* Al1 Ti3 Zn1 (010) in Cmcm, 10.3 Å film: HSE work function 4.16 eV
* Mg1 O4 Ru1 (001) in P2/c, 7.6 Å film: AM05 work function 5.51 eV
* Hf1 Pt1 Sr1 (100) in P4/nmm, 11.7 Å film: rev-vdW-DF2 work function 3.35 eV
* Ga1 Pt1 Si1, film with its surfaces parallel to the (101) planes, about 10 Å thick (on the ordered crystal's own axes), with Al for the outermost Ga: HSE work function 4.66 eV